Computed values

## Zr3HfS6Se2 (P3m1)
r2SCAN results
remark: doubtful: it includes the strain energy of another functional's geometry
E_form: -1.75 eV/atom

## MgNaSbCl6 (P312)
PBEsol results
static dielectric constant ε0: 10.2

## Al4Ga2P3As3 (Pm), under biaxial strain of -1.5% in the (001) plane, other dimensions fixed
HSE06@PBE results
calculated bandgap energy: 1.83 eV

## antiperovskite PbSc3B
PET-OMat-S (machine-learned potential) results
E_form: -0.52 eV/atom